Simulation summary

We ran GGA-PBEsol on Mg<sub>2</sub>CdO<sub>3</sub> (P-6m2, no. 187) and found that its calculated band gap is 1.05 eV.

When Ca<sub>2</sub>Se<sub>3</sub> (I4<sub>1</sub>md, no. 109) is calculated with LDA, the volume is 22.7 Å³/atom.